TlSnAsF6 [P3] by r²SCAN+rVV10 -> volume 17.4 Å³/atom
alpha-KNO3 by DFT-r2SCAN -> gap slope with pressure -34.2 meV/GPa, computed gap slope with log volume 0.63 eV, computed least direct gap slope with log volume 0.60 eV, hydrostatic bulk modulus 18.6 GPa
VTl3Se4 [I-43m] by r²SCAN+rVV10 -> elastic constant (C11) 52.5 GPa, elastic constant (C12) 15.5 GPa, elastic constant (C44) 5.1 GPa
In2Rh5As [Pbam] by DFT-r2SCAN -> plasma frequency 2.46 eV, rms Fermi velocity 2.13 ×10⁵ m/s, resistivity times mean free path 19.3 ×10⁻¹⁶ Ω m², lowest plasma frequency 2.00 eV, highest plasma frequency 3.12 eV, resistivity times mean free path along best axis 12.7 ×10⁻¹⁶ Ω m²
C2H16N2Na4O16P4Zn [P-1] by r²SCAN+rVV10 -> field gradient Vzz (Zn) 2.84 ×10²¹ V/m², field gradient's asymmetry (Zn) 0.43, quadrupole coupling size (Zn) 8.37 MHz, highest NQR line (Zn) 2.43 MHz, field gradient Vzz (C) 3.43 ×10²¹ V/m², field gradient's asymmetry (C) 0.10
AgLiSe [Pmn2_1] by DFT-r2SCAN -> mean Bader basin volume (Li) 3.7 Å³, mean Bader basin volume (Ag) 22.2 Å³, mean Bader basin volume (Se) 34.4 Å³
Ti2LaSrO6 [I-42m] by r²SCAN+U -> log moment slope with log volume 0.48, hydrostatic bulk modulus 190 GPa
Ru3MoZr4 [P4/mmm] by DFT-r2SCAN -> nearest neighbours (Zr–Ru) 2.80 Å, nearest neighbours (Zr–Mo) 2.86 Å